Simulation summary

Task: estimate the rev-vdW-DF2 result for the band of the rock of CH3 bonded to N (the highest in wavenumber of 4 such; one mode per cell) at the reacting site after the step SiMe3(NMe2) → SiMe3* + NMe2* on θ_O = 0.5 ML on Mo(110), threefold hollow sites, (2×1) (in-plane cell area of 1.1 nm²) (remark: such values missed their lab check in r2SCAN+rVV10; the product may have lower forms).
Answer: harmonic normal-mode frequency 1171 cm-1

Task: estimate the DFT-PBEsol result for the band of the O-H stretch of OH bonded to Si (mixed with the O-H stretch of OH bonded to B and Hf; 2 modes per cell) at the reacting site after the step B-O-H* + HfCl4 → B-O-HfCl3* + HCl (earlier: BCl3 binds at O-H and loses Cl as HCl, then H2O replaces the grafted group's Cl with OH, releasing HCl (twice)) on α-cristobalite SiO2(101) with 4.9 single silanols per nm² (1.6 nm² cell) (remark: such values missed their lab check in r2SCAN+rVV10; the product may have lower forms).
Answer: intensity-weighted harmonic frequency ΣI_iω_i/ΣI_i 3629 cm-1

Q: What does DFT-PBEsol give for the band of the antisymmetric C-H stretch of CH2 bonded to Al and C (mixed with the antisymmetric C-H stretch of CH3 bonded to C; one mode per cell) at the reacting site after the step O-H* + AlEt3 → O-AlEt2* + C2H6 on hydroxylated monoclinic HfO2(-111) with terminal and bridging OH densities of 2.3 and 2.3 nm⁻² respectively (in-plane cell area of 1.3 nm²) (remark: such values missed their lab check in r2SCAN+rVV10; the product may have lower forms)?
A: The harmonic normal-mode frequency is 2956 cm-1.

Task: estimate the DFT-r2SCAN result for N substituting for C next to a C antisite on the Si site in 4H-silicon carbide (P63mc) (4H polytype, charge 0, Cs symmetry, local vibrational mode: the highest of 3, mostly of atoms other than the defect's C and N, in a phonon gap) (remark: its lab check passed, but had no case like this).
Answer: mode frequency (harmonic) 717 cm-1

Task: estimate the rev-vdW-DF2 result for the band of the symmetric C-H stretch of CH3 bonded to Sn (2 modes per cell) at the reacting site after the step O-SnMe3* + H2O → O-SnMe2(OH)* + CH4 (earlier: SnMe4 binds at O-H and loses Me as CH4) on a-InGaZnO4 surface at a coverage of 6.9 OH/nm² (in-plane cell area of 1.2 nm²) (remark: such values missed their lab check in r2SCAN+rVV10; one small patch, and a learned potential made the glass; the product may have lower forms).
Answer: intensity-weighted harmonic frequency ΣI_iω_i/ΣI_i 2947 cm-1

Task: estimate the RPBE at r2SCAN's lattice result for a N interstitial next to Si substituting for Al in wurtzite aluminum nitride (charge +1, Cs symmetry, local vibrational mode: the 2nd highest of 2, mostly of atoms other than the defect's N and Si, in a phonon gap) (remark: its lab check passed, but had no case like this).
Answer: mode frequency (harmonic) 600 cm-1

Task: estimate the r2SCAN+rVV10 result for the band of the Hf-Cl stretch of Cl bonded to Hf (mixed with the motion of the slab's own bonds; 2 modes per cell) at the reacting site after the step HfCl4 → HfCl3* + Cl* on Al2O3(0001) (α phase, bare surface) (in-plane cell area of 1.4 nm²) (remark: such values missed their lab check in r2SCAN+rVV10; other bonds also changed, which the equation doesn't show; the product may have lower forms; less sure, as it couples to atoms that were held).
Answer: intensity-weighted harmonic frequency ΣI_iω_i/ΣI_i 387 cm-1

Q: What does DFT-PBEsol give for the band of the bend of OH bonded to Si (4 modes per cell) at the reacting site after the step O-H* + SiMe3(NMe2) → O-SiMe3* + HNMe2 on Si(111)–OH at 100% coverage of the Si atop sites (in-plane cell area of 1.2 nm²) (remark: an idealized termination; the product may have lower forms)?
A: The intensity-weighted harmonic frequency ΣI_iω_i/ΣI_i is 915 cm-1.

Q: What does r2SCAN+rVV10 give for the band of the C-H stretch of CH3 bonded to C (the lower in wavenumber of 2 such; one mode per cell) at the reacting site after the step AlMe2(OiPr) → AlMe(OiPr)* + Me* on bare Ru(0001) surface (in-plane cell area of 1.0 nm²) (remark: such values missed their lab check in r2SCAN+rVV10; the product may have lower forms)?
A: The harmonic normal-mode frequency is 2897 cm-1, the anharmonic wavenumber estimated from a Morse potential is 2769 cm-1 and the harmonic wavenumber with deuterium substituted for hydrogen is 2101 cm-1.

Task: estimate the r2SCAN+rVV10 result for the band of the twist of CH2 bonded to two C (the higher in wavenumber of 2 such; one mode per cell) at the reacting site after the step Ru(chd)(CO)3 → Ru(chd)(CO)2* + CO (chd = 1,3-cyclohexadiene) on (0001) face of beta-Si3N4 carrying 6.0 NH2 sites and 6.0 NH sites per nm² (in-plane cell area of 1.5 nm²) (remark: such values missed their lab check in r2SCAN+rVV10; the product may have lower forms).
Answer: harmonic normal-mode frequency 1254 cm-1

Q: What does rev-vdW-DF2 give for the band of the rock of CH3 bonded to Si (the higher in wavenumber of 2 such; 3 modes per cell) at the reacting site after the step O-H* + SiMe3(NMe2) → O-SiMe3* + HNMe2 on hydroxyl-covered monoclinic ZrO2(-111) with 4.5 bridged OH groups per nm² (in-plane cell area of 1.3 nm²) (remark: such values missed their lab check in r2SCAN+rVV10; the product may have lower forms)?
A: The intensity-weighted harmonic frequency ΣI_iω_i/ΣI_i is 837 cm-1.

Q: What does rev-vdW-DF2 give for the band of the antisymmetric C-H stretch of CH3 bonded to Si (the lower in wavenumber of 2 such; 4 modes per cell) at the reacting site after the step SiMe3(NMe2) → SiMe3* + NMe2* on bare Al(111) surface (in-plane cell area of 1.1 nm²) (remark: such values missed their lab check in r2SCAN+rVV10; the product may have lower forms)?
A: The intensity-weighted harmonic frequency ΣI_iω_i/ΣI_i is 2982 cm-1.

Q: What does DFT-r2SCAN give for P substituting for N next to Be substituting for Ga in wurtzite gallium nitride (charge 0, Cs symmetry, local vibrational mode: the 4th highest of 6, in a phonon gap) (remark: its lab check passed, but had no case like this)?
A: The mode frequency (harmonic) is 419 cm-1.

Q: What does r2SCAN+rVV10 give for a gain peak (mostly the C-H stretch of CH3 bonded to N; the lower in wavenumber of 2 such) in the infrared difference spectrum (after less before, reacting groups only, field normal to the surface, 20 cm-1 line width) of the step Ge-H* + Hf(NEtMe)4 → Ge-NEtMe* + HfH(NEtMe)3 on 2×1-reconstructed (100) face of germanium with one hydrogen atom chemisorbed on every dimer atom (in-plane cell area of 1.3 nm²) (remark: the product may have lower forms)?
A: The harmonic normal-mode frequency is 2930 cm-1.